Simulation summary

At the LDA level, wurtzite GaN with 16.7% Sr and 16.7% Ge on the cation sublattice (cell and ions relaxed to zero stress, single Ga32Sr8Ge8N48 SQS cell) (remark: not checked against measurements) shows a lattice constant a of 3.270 Å and a lattice constant c of 5.289 Å. At the r2SCAN + Boltzmann transport with electron-phonon scattering level, Zr2Al (I4/mcm) (remark: this method missed its lab check on Hall coefficients for a constant mean free path) shows an ordinary weak-field Hall coefficient at 295 K (negative if electron-like) (field along a) of 1.12 ×10⁻¹⁰ m³/C, an ordinary weak-field Hall coefficient at 295 K (negative if electron-like) (field along c) of 3.15 ×10⁻¹⁰ m³/C, an ordinary weak-field Hall coefficient at 295 K (negative if electron-like) (averaged over directions) of 1.80 ×10⁻¹⁰ m³/C and a phonon-limited Hall mobility at 295 K (from the means over directions) of 4.2 cm²/(V s). At the ωB97M-V//r2SCAN+rVV10 level, the reaction CH3* + H* → CH4(g) (recombinative desorption) at an atom of a step's edge and a top atom bonded to it (Si-CH3 and C-H) on otherwise H-covered 4H-SiC(000-1) with bilayer steps (2.62 nm² cell) (remark: r2SCAN+rVV10 missed its lab check on barriers) shows an activation barrier of 3.61 eV and a reverse barrier (from the adsorbed products) of 1.13 eV. At the RPBE//rev-vdW-DF2 level, AlHI2(a) → AlHI(a) + I(a) on the Mo(110) facet (remark: a bond is so stretched that an adsorbate may be little more than its pieces) shows an activation barrier from the adsorbed reactant of 0.14 eV.